r2SCAN predicts that a (110) slab of Mn-Zn-Ga compound Mn2ZnGa (Fm-3m, #225) (8.3 Å film) has a computed band gap of 0.0 eV.

PBEsol predicts that a thin (10-10)-oriented layer of Ca-Mg-Au compound CaMgAu2 (about 9 Å thick (on the ordered crystal's own axes), with Cu for the outermost Au) has a computed band gap of 0.0 eV.

HSE12 predicts that a (0001) slab of Mg-Ga compound Mg2Ga (P63/mmc, #194) (7.2 Å film) has a computed band gap of 0.0 eV.

HSE06 gives a (001) slab of titanium molybdenum silicide TiMoSi4 (C2/m, #12) (21.2 Å film) a computed band gap of 0.0 eV.

HSE12s gives a thin (10-10)-oriented layer of Mg-Rh compound MgRh2 (about 13 Å thick) a computed band gap of 0.0 eV.

PBEsol+DMFT gives the Co-Pt-Cu compound CoPt2Cu4 (P1, #1) a computed band gap of 0.0 eV.

HSE06 gives a (10-10) slab of Zr-Sn-Bi compound Zr6SnBi2 (P-62m, #189) (6.7 Å film) a computed band gap of 0.0 eV.

HSE06 predicts that a (100) slab of Sc-Hf-Ag compound ScHfAg (Pnma, #62) (9.5 Å film) has a computed band gap of 0.0 eV.

SOGGA gives the titanium gold arsenide Ti6AuAs2 (P-62m, #189) a computed band gap of 0.0 eV.

HISS predicts that the (001) surface of Bi5Se8 (F-43m) (6.0 Å film) has a computed band gap of 0.0 eV.

HSE06 predicts that BaLa4 (I4/mmm) has a computed band gap of 0.0 eV.

PBEsol predicts that a (100) slab of Ag-Cu compound Ag5Cu3 (I4mm, #107) (7.9 Å film) has a computed band gap of 0.0 eV.

HSE12 predicts that a (100) slab of strontium oxide SrO2 (Cmcm, #63) (7.7 Å film) has a computed band gap of 4.3 eV.

HSE06 gives a (110) slab of Zr-W-Mo compound ZrW4Mo5 (P4/mmm, #123) (8.9 Å film) a computed band gap of 0.0 eV.

LDA predicts that a (100) slab of strontium iridium silicide SrIr2Si2 (I4/mmm, #139) (4.1 Å film) has a computed band gap of 0.0 eV.

PBEsol predicts that the Ru-Co-Cu-Al compound RuCoCu2Al6 (P3m1, #156) has a computed band gap of 0.0 eV.

r2SCAN predicts that a thin (10-11)-oriented layer of Ta-Nb-Ni compound Ta5Nb2Ni6 (about 8 Å thick (on the ordered crystal's own axes), with V for the outermost Nb) has a computed band gap of 0.0 eV.

HSE06 gives ordered In0.25Al0.75P0.5Sb0.5 (11-20) (P3m1, #156) (10.4 Å film) a computed band gap of 1.6 eV.

HSE06 predicts that a (100) slab of potassium sulfide K2S3 (Cmc21, #36) (3.6 Å film) has a computed band gap of 2.7 eV.

PBEsol predicts that a (001) slab of thallium palladium selenide Tl2Pd3Se4 (Fmmm, #69) (12.0 Å film) has a computed band gap of 0.5 eV.

HSE12 predicts that a thin (100)-oriented layer of magnesium tin nitride MgSnN2 (about 9 Å thick ({10-10} on the underlying hexagonal axes)) has a computed band gap of 1.5 eV.

SOGGA predicts that the Np-Rh compound NpRh3 (R-3m, #166) (remark: doubtful: the cell isn't fully relaxed) has a computed band gap of 0.0 eV. Experimentally, NpRh3 (Pm-3m) has a band gap of 0 eV (a metal, no gap).

PBEsol+DMFT predicts that a thin (110)-oriented layer of barium vanadium sulfide BaVS3 (about 11 Å thick, with Se for the outermost S) has a computed band gap of 0.0 eV.

HISS predicts that the cesium copper gold iodide Cs2CuAuI6 (I4/mmm, #139) has a computed band gap of 1.9 eV.

HSE06 predicts that the (11-20) surface of Ti4SnN2O (P-6m2) (7.6 Å film) has a computed band gap of 0.0 eV.

HSE06 predicts that the K-Cd-Bi compound K4CdBi2 (R-3m, #166) has a computed band gap of 0.8 eV.

HISS+SOC gives the lithium niobium oxide Li3NbO4 (I4/mmm, #139) a computed band gap of 3.4 eV.

HSE06 gives the W-Cr compound WCr2 (P63/mmc, #194) a computed band gap of 0.0 eV.

HSE06 gives a (101) slab of calcium indium antimonide Ca4InSb (P4/mmm, #123) (12.9 Å film) a computed band gap of 0.3 eV.

r2SCAN gives HfSnGe2O8 (010) (Cmmm, #65) (9.9 Å film) a computed band gap of 2.1 eV.

PBEsol predicts that the (10-10) surface of Sc2Hf3N4 (P-3m1) (8.3 Å film) has a computed band gap of 0.0 eV.

PBEsol gives the sodium rhodium sulfide NaRhS2 (P-3m1, #164) a computed band gap of 0.8 eV.